Computed values

## Ba2AgAuPb12 [I4/mmm, no. 139]
BEEF-vdW results
remark: doubtful: it includes the strain energy of another functional's geometry
ΔH_mix relative to BaAgPb6 (P4/mmm) and BaAuPb6 (P4/mmm): -0.332 meV atom⁻¹